Relaxed structures from a DFT study of interstitial N near the interface of SiO2 on Si3N4

They can include metastable forms and reference structures, such as a clean host or a free molecule. Learned potentials proposed many of the starting structures, and made any amorphous part.

A periodic cell (H11N82O75Si97, charge -1), relaxed in HSE06:
265
Lattice="11.3 0 0 0 11.3 0 0.0291 0.0511 25.4063" pbc="T T T"
O 6.3 10.139 0.135
Si 6.866 8.62 0.245
N 1.786 6.469 0.345
Si 3.217 9.726 0.306
O 10.491 10.589 0.326
O 9.009 5.897 0.372
N 10.716 7.868 0.433
Si 9.633 2.256 0.698
O 4.995 5.917 0.793
N 4.192 8.365 0.812
O 11.085 2.951 0.935
N 1.676 9.268 0.87
Si 1.152 2.026 1.067
Si 6.128 4.798 1.091
N 3.78 11.144 1.078
N 8.306 3.104 1.3
Si 3.48 3.834 1.329
Si 5.51 10.911 1.28
Si 10.008 6.62 1.42
N 6.273 1.039 1.61
O 2.556 2.546 1.678
N 5.09 3.514 1.721
N 9.262 0.875 1.824
N 6.626 7.963 1.829
Si 10.618 11.134 1.886
N 11.201 5.514 2.01
Si 1.522 6.137 1.97
Si 7.776 1.603 2.078
N 0.673 0.887 2.214
N 2.711 4.965 2.329
N 7.11 5.286 2.434
Si 5.032 8.419 2.378
Si 1.304 9.199 2.57
Si 5.519 2.155 2.716
Si 8.034 3.898 2.812
N 10.982 9.774 2.846
N 5.203 10.06 2.793
N 9.147 7.117 2.9
H 10.271 9.058 2.945
Si 3.753 11.026 2.876
Si 7.392 6.927 2.963
N 1.472 7.549 3.067
N 7.073 2.547 3.409
Si 10.974 4.631 3.471
H 3.615 6.9 3.478
N 2.379 10.193 3.499
N 4.303 1.271 3.606
N 0.868 3.433 3.734
N 4.403 7.492 3.688
Si 0.704 1.702 3.829
N 9.483 3.862 3.75
Si 2.376 4.243 3.844
H 9.737 1.927 4.12
N 10.455 1.292 4.433
Si 9.648 6.731 4.544
N 11.155 6.011 4.644
N 6.817 7.391 4.578
N 2.414 5.675 4.711
Si 1.344 6.926 4.719
N 1.963 1.151 4.88
N 3.427 3.53 4.981
Si 3.531 1.864 5.088
N 8.426 5.574 5.112
Si 1.89 10.73 5.093
H 7.41 2.462 5.226
Si 5.236 7.21 5.166
Si 9.014 4.039 5.471
N 0.318 10.437 5.658
Si 10.275 0.338 5.781
N 9.255 7.796 5.846
Si 7.774 6.866 5.929
N 8.062 2.721 5.972
Si 3.299 4.997 5.955
N 4.859 5.674 6.016
N 1.854 7.716 6.188
N 3.082 10.153 6.208
N 8.92 10.702 6.274
H 10.828 5.022 6.396
H 5.577 10.638 6.402
N 5.061 8.285 6.548
N 4.23 1.513 6.616
N 10.149 4.322 6.667
Si 3.348 8.539 6.779
Si 9.292 9.108 6.893
Si 4.311 11.125 6.938
N 10.728 0.884 7.311
N 2.257 5.187 7.34
Si 5.772 5.285 7.449
N 6.985 6.577 7.399
Si 0.345 10.671 7.366
Si 7.453 2.504 7.566
N 6.048 3.561 7.629
Si 1.82 6.811 7.727
N 7.699 9.183 7.74
Si 7.991 10.92 7.758
N 6.801 0.872 7.892
Si 6.325 8.167 7.852
N 10.746 9.328 7.943
Si 4.646 2.547 8.045
N 1.628 0.223 8.106
N 0.553 3.186 8.29
Si 10.231 3.811 8.262
N 3.152 7.722 8.302
Si 0.541 1.52 8.417
N 8.909 2.729 8.533
Si 1.965 4.063 8.605
N 4.222 10.85 8.665
N 3.197 2.988 8.751
N 4.88 5.586 8.854
N 0.547 7.009 8.888
Si 5.663 0.391 9.214
N 8.859 11.196 9.214
Si 0.243 8.653 9.287
Si 4.295 7.078 9.426
Si 2.595 11.001 9.402
N 5.614 8.208 9.46
Si 9.413 1.482 9.617
N 5.11 1.881 9.634
H 5.097 4.946 9.613
N 10.194 4.91 9.572
N 1.698 9.575 9.853
N 11.094 1.274 9.976
N 1.708 4.946 10.071
H 9.348 4.909 10.121
Si 0.236 5.793 10.143
N 6.452 10.708 10.335
Si 3.626 2.284 10.456
N 2.395 0.996 10.608
Si 8.046 11.213 10.714
N 10.917 8.727 10.883
Si 5.863 9.192 10.86
N 8.482 1.592 11.041
N 3.838 6.634 11.011
H 8.812 7.093 10.999
N 3.752 3.745 11.258
Si 2.912 5.16 11.273
Si 0.71 0.884 11.36
Si 1.19 9.246 11.459
Si 9.992 7.566 11.736
N 11.184 6.288 11.793
O 7.045 8.79 11.932
N 4.497 9.249 11.969
N 4.013 2.653 12.26
Si 3.775 7.71 12.332
N 0.985 10.703 12.281
N 8.727 10.751 12.251
N 2.039 8.058 12.426
Si 9.162 1.15 12.528
N 10.855 1.621 12.618
O 2.237 5.439 12.738
Si 1.158 6.632 12.908
O 5.572 4.643 13.048
Si 7.455 9.951 13.038
N 6.143 11.139 13.173
N 9.639 8.131 13.307
Si 4.659 10.298 13.392
H 10.194 8.944 13.545
Si 4.708 3.342 13.614
O 3.277 11.107 13.62
N 4.681 7.065 13.747
O 8.212 1.564 13.793
O 7.473 6.685 13.794
Si 1.704 10.75 13.819
Si 6.009 5.929 13.906
Si 6.704 1.106 14.216
Si 0.186 1.922 14.162
O 1.278 3.098 14.255
O 5.739 2.348 14.356
O 0.825 6.869 14.494
Si 8.425 7.845 14.467
O 0.94 0.576 14.654
N 7.594 9.334 14.651
O 1.44 9.434 14.698
O 3.682 3.751 14.877
N 4.894 9.541 14.952
Si 4.519 7.911 15.243
O 10.361 2.242 15.266
O 6.26 5.208 15.35
Si 1.508 8.012 15.437
Si 2.28 3.282 15.527
O 6.671 0.353 15.661
Si 6.368 10.055 15.706
O 3.034 7.643 15.791
O 9.097 7.621 15.922
O 2.404 1.847 16.34
O 5.584 7.386 16.375
O 1.524 4.348 16.549
Si 10.292 1.974 16.847
Si 6.304 5.972 16.753
O 10.443 5.698 16.896
O 0.819 8.185 16.886
O 8.785 1.558 17.168
O 0.081 0.887 17.315
Si 9.266 6.736 17.257
O 6.181 9.813 17.321
Si 1.687 0.836 17.423
O 7.77 6.113 17.438
Si 0.208 4.631 17.478
O 1.98 10.515 17.507
O 10.649 3.293 17.682
O 5.434 5.08 17.741
Si 1.221 9.194 18.101
O 4.659 2.749 18.407
Si 7.976 1.75 18.538
O 7.25 3.196 18.585
Si 5.861 10.702 18.639
O 6.875 0.625 18.689
Si 5.783 3.869 18.731
O 9.653 7.5 18.651
O 11.104 9.658 18.744
O 4.414 0.115 18.777
O 2.262 1.471 18.806
O 0.591 5.134 18.953
Si 3.833 1.58 19.163
O 2.089 8.344 19.205
Si 9.979 8.819 19.549
O 9.037 1.481 19.721
O 8.567 9.557 19.796
O 6.039 9.817 19.991
O 5.749 4.596 20.171
O 3.851 6.541 20.229
Si 0.755 4.959 20.542
Si 2.519 7.443 20.498
O 3.935 2.062 20.704
O 1.853 3.786 20.737
Si 7.386 9.821 20.888
O 1.346 6.414 20.992
Si 4.857 5.582 21.085
O 10.604 8.721 21.059
Si 8.977 0.972 21.249
O 10.668 4.533 21.323
Si 3.147 3.211 21.519
O 7.683 11.303 21.526
O 10.251 0.044 21.602
O 2.893 8.448 21.725
O 8.976 2.386 22.045
O 4.013 4.508 21.965
O 5.812 6.502 21.983
O 7.291 8.684 22.036
Si 10.843 9.939 22.134
O 1.121 10.244 22.359
Si 10.049 3.531 22.478
O 2.668 2.445 22.832
Si 6.818 7.376 22.887
O 11.291 2.663 23.013
Si 2.191 9.194 22.964
O 8.097 6.462 23.29
O 10.136 9.458 23.501
Si 1.413 2.928 23.692
O 9.328 4.305 23.708
O 1.453 4.607 23.751
O 1.275 8.14 23.793
O 3.673 6.538 24.013
O 3.219 9.821 24.059
N 6.112 7.771 24.397
Si 8.336 5.346 24.453
Si 2.535 5.499 24.587
H 9.532 1.824 24.732
O 1.506 1.875 24.917
O 6.921 4.757 25.029
Si 4.702 7.16 25.14
Si 9.956 9.268 25.091
O 3.351 4.232 25.185
O 8.437 8.881 25.347
Si 1.071 7.989 25.385

A periodic cell (H22N163O150Si194, charge +1), relaxed in HSE06:
529
Lattice="11.3 11.3 0 -11.3 11.3 0 0.0291 0.0511 25.4063" pbc="T T T"
O 6.302 10.142 0.131
O -5 10.151 0.137
Si -4.436 8.631 0.234
Si 6.867 8.623 0.242
N 1.792 6.476 0.347
Si -8.084 9.739 0.306
Si 3.215 9.729 0.297
O -0.806 10.593 0.324
O 10.493 10.592 0.33
N 1.788 17.778 0.34
O -2.287 5.897 0.357
N -0.583 7.873 0.431
O -2.295 17.2 0.375
N -0.581 19.175 0.435
Si -1.662 2.262 0.699
Si -1.669 13.558 0.695
O 4.988 5.925 0.806
N -7.109 8.373 0.806
N 4.192 8.371 0.81
O 4.998 17.224 0.782
N 1.676 9.269 0.87
O -0.218 14.254 0.94
N 1.677 20.577 0.875
O -0.215 2.959 0.956
Si 1.155 2.033 1.068
N 3.778 11.148 1.071
N -7.522 11.152 1.093
Si 1.152 13.333 1.063
Si -5.179 16.105 1.097
Si 6.132 16.102 1.071
N -2.999 3.102 1.294
Si 3.48 3.839 1.335
Si -5.79 10.918 1.284
Si 5.51 10.914 1.272
N -2.998 14.403 1.3
Si 3.482 15.141 1.317
Si -1.289 6.618 1.402
Si -1.291 17.925 1.412
N -5.031 12.343 1.628
N 6.274 12.34 1.609
O -8.744 13.852 1.69
O 2.552 13.858 1.683
N -6.212 14.82 1.739
N 5.092 14.819 1.711
N -4.675 7.968 1.82
N 6.625 7.97 1.832
N -2.036 12.179 1.831
N 9.269 12.183 1.835
Si -0.681 11.135 1.879
Si 10.622 11.136 1.885
N -0.094 5.517 2.005
Si 1.526 6.142 1.969
N -0.096 16.82 2.008
Si 1.524 17.443 1.96
Si -3.524 12.904 2.081
Si 7.778 12.902 2.074
N 0.678 0.89 2.22
N 0.676 12.191 2.214
N 2.715 4.974 2.343
N 2.718 16.275 2.326
N -4.189 5.287 2.423
Si -6.268 8.424 2.364
Si 5.031 8.425 2.372
N -4.191 16.591 2.441
Si 1.301 9.198 2.564
Si 1.304 20.506 2.57
Si -5.78 13.461 2.73
Si 5.521 13.462 2.703
Si -3.266 3.898 2.802
N -0.319 9.778 2.848
N -6.094 10.059 2.799
N 5.2 10.065 2.792
Si -3.266 15.201 2.806
Si -3.906 6.927 2.938
N -2.152 7.11 2.89
H -1.03 9.06 2.93
Si -7.542 11.025 2.886
Si 3.75 11.025 2.86
N -2.151 18.418 2.902
H -1.025 20.361 2.937
N -0.316 21.081 2.858
Si -3.906 18.232 2.956
N 1.473 7.551 3.079
N 1.473 18.855 3.067
N 7.072 13.85 3.41
N -4.222 13.852 3.419
Si -0.319 4.623 3.453
H 3.62 6.902 3.475
N -8.917 10.191 3.514
N 2.379 10.193 3.496
Si -0.324 15.931 3.459
H 3.624 18.19 3.457
N -6.99 12.569 3.64
N 4.297 12.575 3.595
N 0.876 3.432 3.744
N -1.808 3.852 3.737
N -6.901 7.496 3.678
N 4.403 7.499 3.692
N 0.87 14.733 3.737
N -1.813 15.163 3.745
Si 0.708 1.702 3.828
Si 2.379 4.246 3.85
Si 0.702 13.001 3.818
Si 2.375 15.544 3.829
H -1.572 1.869 4.095
H -1.574 13.195 4.095
N -0.841 12.596 4.44
N -0.832 1.289 4.455
Si -1.649 6.718 4.522
Si -1.649 18.029 4.536
N -0.143 6 4.643
N -4.477 7.378 4.566
N 6.823 7.392 4.584
N -0.142 17.31 4.648
N 2.411 5.672 4.736
Si 1.339 6.922 4.721
N 2.409 16.975 4.707
Si 1.341 18.229 4.705
N 1.954 12.444 4.891
N -9.341 12.451 4.904
N 3.432 3.531 4.994
N 3.423 14.827 4.981
N -2.866 5.552 5.11
Si -6.058 7.215 5.139
Si -9.409 10.728 5.096
Si 1.888 10.719 5.08
Si -7.776 13.168 5.104
Si 3.522 13.159 5.058
N -2.866 16.869 5.12
Si 5.242 7.214 5.159
H 7.445 13.743 5.198
H -3.881 13.768 5.199
Si -2.26 4.022 5.454
Si -2.277 15.334 5.457
N 0.316 10.412 5.652
N 0.327 21.721 5.683
N -2.045 7.783 5.832
Si -1.027 11.612 5.76
Si 10.287 11.619 5.788
Si -3.518 6.849 5.906
Si 3.304 16.298 5.928
Si -3.519 18.162 5.927
N -2.038 19.089 5.853
Si 3.309 4.992 5.959
N 4.866 5.674 6.024
N -3.241 14.022 5.961
N 8.092 13.996 5.956
N 4.859 16.976 6.006
N 1.851 7.697 6.214
N 3.075 10.134 6.211
N -8.227 10.161 6.238
N 1.863 19.015 6.189
N -2.387 10.686 6.263
N 8.927 10.688 6.287
H -0.464 5.02 6.382
H 5.59 10.636 6.398
H -5.747 10.677 6.43
H -0.465 16.322 6.365
N -6.234 8.284 6.536
N 5.061 8.278 6.562
N 4.228 12.801 6.601
N -1.133 4.315 6.667
N -7.124 12.845 6.687
N -1.132 15.616 6.655
Si -7.941 8.541 6.769
Si 3.349 8.518 6.789
Si -2.018 9.087 6.876
Si 4.309 11.103 6.915
Si -2.006 20.39 6.9
Si -7.019 11.145 6.973
N -0.571 0.856 7.331
N -0.585 12.146 7.304
N 2.267 16.499 7.332
N 2.287 5.169 7.375
N -4.303 6.567 7.384
Si 0.33 10.625 7.354
Si -5.511 16.587 7.437
Si 5.792 16.587 7.405
N -4.3 17.869 7.405
Si 0.356 21.948 7.386
Si -3.841 13.802 7.547
Si 7.493 13.792 7.542
N 6.083 14.859 7.605
Si 1.831 6.79 7.74
N -3.604 9.175 7.732
Si -3.316 10.909 7.742
N -5.241 14.858 7.655
Si 1.832 18.118 7.713
Si -4.968 8.156 7.825
N 7.693 9.173 7.752
Si 7.992 10.903 7.757
Si 6.323 8.148 7.859
N -0.558 9.277 7.941
N -4.504 12.18 7.913
N 6.8 12.175 7.904
Si 4.707 13.84 7.953
N -0.541 20.592 7.962
N 1.611 11.483 8.11
Si -6.625 13.858 8.088
N -9.669 11.514 8.153
Si -1.058 15.099 8.238
N 0.587 3.163 8.286
Si -1.045 3.802 8.255
N 3.163 7.696 8.324
N 0.57 14.449 8.269
N 3.171 19.009 8.302
Si 0.531 1.499 8.424
Si 0.518 12.778 8.394
N -2.372 2.719 8.527
N -2.382 14.028 8.508
Si 1.942 15.371 8.544
Si 1.961 4.071 8.637
N 4.214 10.837 8.655
N -7.08 10.853 8.701
N 3.235 14.353 8.675
N 4.902 16.851 8.837
N 4.911 5.564 8.861
N 0.576 6.942 8.932
N -8.033 14.392 8.887
N 0.601 18.258 8.932
N -2.427 11.182 9.188
N 8.856 11.183 9.215
Si -5.633 11.686 9.232
Si 5.659 11.67 9.199
Si 0.222 8.591 9.289
Si 0.25 19.912 9.301
Si 4.299 7.036 9.445
Si -6.977 7.057 9.392
N -5.664 8.175 9.446
Si 2.579 10.906 9.371
Si -8.699 10.977 9.436
N 5.609 8.182 9.476
N -1.079 4.865 9.602
Si -1.899 12.777 9.582
Si 9.412 12.769 9.614
N 5.06 13.174 9.602
N -1.067 16.162 9.587
H -6.006 16.313 9.62
H 5.362 16.356 9.593
N -6.201 13.171 9.708
N 1.683 9.518 9.848
N 1.704 20.848 9.867
N -0.205 1.266 9.987
N -0.218 12.57 9.963
Si 3.463 13.471 10.123
H -1.904 16.132 10.149
N 1.744 16.134 10.108
H -1.898 4.783 10.185
N 1.722 4.846 10.167
Si 0.253 5.742 10.205
Si 0.26 17.045 10.177
N -4.823 10.674 10.301
N 6.433 10.705 10.334
Si -7.729 13.606 10.42
N 2.376 12.245 10.584
Si -3.239 11.2 10.684
Si 8.033 11.205 10.706
N -8.88 12.296 10.675
Si -5.413 9.166 10.833
N -0.398 8.685 10.887
Si 5.851 9.178 10.86
N -0.373 19.965 10.898
N 3.869 6.523 11.04
N -2.841 12.895 10.993
N 8.46 12.891 11.027
N 3.913 17.854 11.006
H -2.504 7.041 11.064
H -2.473 18.317 11.058
Si 2.94 16.465 11.259
Si 0.675 0.856 11.38
Si 2.943 5.038 11.353
Si 0.631 12.144 11.362
Si 1.175 9.206 11.456
N 3.572 14.712 11.458
Si 1.19 20.506 11.464
N -7.624 14.785 11.713
N -0.124 6.258 11.84
Si -1.319 7.54 11.775
N -0.084 17.53 11.828
Si -1.293 18.818 11.777
O -4.241 8.762 11.921
O 7.029 8.795 11.942
N -6.811 9.212 11.905
N 4.475 9.225 11.952
N 8.703 10.75 12.246
N -2.573 10.775 12.235
Si -7.507 7.69 12.312
Si 3.775 7.669 12.326
N -10.325 10.665 12.28
N 0.968 10.681 12.264
N 2.041 8.025 12.403
N 2.064 19.294 12.386
Si 9.13 12.444 12.519
Si -2.193 12.489 12.502
N 3.974 14.13 12.463
N -0.475 1.574 12.614
N -0.479 12.922 12.612
O 2.295 16.679 12.732
O 2.246 5.426 12.782
Si 1.162 6.618 12.932
O -5.699 16.048 12.926
Si 1.196 17.888 12.927
Si -3.838 9.951 13.003
Si 7.424 9.969 13.037
N -5.182 11.08 13.04
O 5.554 16.041 13.018
N 6.103 11.164 13.149
N -1.67 8.181 13.326
Si -6.663 10.272 13.319
Si -6.763 14.839 13.258
N -1.638 19.424 13.334
Si 4.632 10.29 13.375
H -1.093 8.992 13.52
O -8.022 11.129 13.534
H -1.088 20.25 13.539
O 3.258 11.126 13.576
O -5.86 13.555 13.585
N -6.621 7.097 13.737
N 4.67 7.069 13.748
O -3.223 12.951 13.692
Si -9.581 10.733 13.808
Si 1.694 10.739 13.809
O 8.17 12.879 13.77
O -3.822 18.025 13.834
Si -5.266 6.035 13.908
O -3.813 6.77 13.903
Si 4.764 14.894 13.898
Si -5.281 17.268 13.899
Si -4.761 12.464 13.964
Si 0.153 1.872 14.155
O 1.248 3.047 14.179
Si 6.67 12.421 14.199
Si 0.166 13.208 14.159
O 1.308 14.359 14.25
O 5.744 13.721 14.307
O 0.828 6.875 14.506
Si -2.853 7.966 14.537
O 0.906 18.132 14.51
Si -2.87 19.194 14.497
O 3.627 3.728 14.63
N 7.578 9.38 14.65
O -10.372 11.833 14.647
O 0.914 11.858 14.635
O 1.471 9.419 14.678
N -3.705 9.457 14.654
O 1.541 20.69 14.657
N 4.872 9.55 14.934
N -6.423 9.566 14.897
O 3.636 15.136 15.027
O -0.976 2.211 15.235
Si -6.76 7.947 15.249
Si 4.511 7.917 15.242
O -0.967 13.536 15.245
O -5.08 16.475 15.308
O 6.162 16.473 15.298
Si 2.27 3.275 15.43
Si 1.514 8.012 15.454
O -4.883 11.847 15.474
Si 1.559 19.299 15.459
Si -4.988 10.211 15.636
O 6.593 11.693 15.644
Si 2.209 14.572 15.602
Si 6.335 10.08 15.71
O 3.038 7.634 15.806
O 3.083 18.927 15.834
O -2.171 7.753 15.978
O -2.207 19.002 15.953
O -5.641 7.396 16.314
O 5.61 7.384 16.329
O 2.391 13.13 16.345
O -8.872 13.161 16.263
O 1.539 4.354 16.448
O 1.435 15.623 16.577
Si -4.972 5.958 16.716
Si -4.998 17.256 16.715
Si -1.025 1.997 16.829
O -0.796 5.762 16.838
Si -1.062 13.274 16.836
O 0.816 8.204 16.886
O -0.872 17.044 16.877
O 0.836 19.512 16.874
O -2.559 12.811 17.142
Si -1.993 6.762 17.243
O -5.13 9.961 17.238
O 8.773 12.88 17.164
O 0.092 0.938 17.285
O -3.474 6.068 17.306
O 6.144 9.835 17.313
O 0.063 12.231 17.314
Si -2.05 18.074 17.263
Si 0.239 4.659 17.416
Si -9.602 12.173 17.385
O -3.531 17.407 17.381
O -9.332 10.548 17.483
O 1.953 10.53 17.52
Si 1.662 12.141 17.459
Si 0.117 15.939 17.504
O -0.667 3.35 17.597
O -0.78 14.62 17.652
O -5.872 16.384 17.711
O 5.463 16.392 17.718
Si 1.209 9.199 18.118
Si 1.214 20.53 18.1
O -6.622 14.065 18.393
O 4.641 14.076 18.386
Si -3.333 13.074 18.531
Si 7.968 13.06 18.542
Si 5.842 10.721 18.647
Si -5.462 10.756 18.621
O -4.031 14.535 18.55
O 7.238 14.506 18.591
O -1.657 7.471 18.671
O -0.217 9.648 18.741
O 6.863 11.937 18.666
O -4.469 11.99 18.71
O -9.034 12.839 18.748
Si -5.505 15.19 18.721
Si 5.775 15.182 18.735
O -1.67 18.814 18.663
O -0.217 20.974 18.718
O -6.92 11.437 18.759
O 4.398 11.442 18.777
O 2.248 12.8 18.817
O 0.637 5.116 18.898
O 0.513 16.419 18.971
Si -7.471 12.913 19.148
O 2.093 8.355 19.2
Si 3.825 12.909 19.167
O 2.081 19.679 19.199
Si -1.337 8.808 19.556
Si -1.332 20.143 19.551
O -2.26 12.795 19.698
O 9.033 12.783 19.713
O -2.748 9.549 19.769
O 8.556 9.578 19.795
O -5.266 9.82 19.93
O 6.029 9.833 19.991
O 3.852 6.549 20.219
O -5.539 15.923 20.152
O 5.723 15.924 20.159
O 3.833 17.865 20.219
Si 0.761 4.957 20.501
Si 2.519 7.446 20.493
Si 2.503 18.77 20.495
Si 0.729 16.275 20.56
O 1.861 3.793 20.722
O -7.372 13.373 20.69
O 3.939 13.403 20.697
O 1.842 15.112 20.732
Si -3.932 9.829 20.855
Si 7.377 9.836 20.892
O 1.333 6.418 20.952
O 1.325 17.739 20.97
Si 4.861 5.595 21.078
O -0.713 8.719 21.062
Si 4.836 16.909 21.083
O -0.691 20.047 21.05
Si -2.331 12.278 21.23
Si 8.969 12.285 21.249
O -0.63 4.53 21.273
O -0.647 15.848 21.349
Si 3.149 3.222 21.515
O -3.633 11.313 21.483
O 7.67 11.321 21.522
Si 3.135 14.539 21.519
O -1.063 11.343 21.584
O 10.241 11.359 21.605
O 2.885 8.446 21.722
O 2.881 19.769 21.722
O -2.329 2.405 22.029
O 4.024 4.514 21.953
O -5.5 6.522 21.974
O 5.812 6.515 21.978
O -4.034 8.703 22.011
O 7.288 8.696 22.037
O -2.333 13.688 22.031
O 3.997 15.837 21.966
Si -0.468 9.944 22.129
Si -0.461 21.258 22.137
O 1.112 10.245 22.348
Si -1.248 3.547 22.45
O -10.185 10.268 22.365
Si -1.268 14.83 22.489
O -8.632 13.756 22.827
O 2.655 13.756 22.82
Si -4.491 7.396 22.874
Si 6.819 7.383 22.886
O -0.009 2.682 22.996
Si -9.113 9.217 22.965
Si 2.183 9.198 22.957
O -0.023 13.964 23.021
O -3.209 6.486 23.277
O -3.205 17.764 23.291
O -1.172 9.467 23.498
O -1.169 20.766 23.499
Si 1.41 2.939 23.684
O -1.965 4.331 23.676
O 1.455 4.617 23.749
Si 1.403 14.235 23.688
O -1.992 15.593 23.722
O 1.445 15.915 23.747
O 1.27 8.143 23.789
O 1.274 19.458 23.793
O 3.676 6.539 24.013
O 3.669 17.848 24.006
O -8.084 9.841 24.063
O 3.212 9.825 24.054
Si -2.962 5.36 24.428
N -5.193 7.788 24.387
N 6.114 7.771 24.399
Si -2.974 16.649 24.455
Si 2.538 5.503 24.586
Si 2.532 16.807 24.576
H -1.75 1.83 24.733
H -1.768 13.117 24.734
O 1.498 1.892 24.917
O 1.509 13.185 24.916
O -4.372 4.764 25.013
O -4.387 16.064 25.038
Si -6.599 7.168 25.129
Si 4.703 7.161 25.14
Si -1.345 9.273 25.086
Si -1.345 20.573 25.088
O 3.349 4.237 25.194
O 3.347 15.54 25.177
Si 1.072 7.992 25.379
O -2.862 8.888 25.351
O 8.44 8.883 25.356
Si 1.073 19.3 25.383
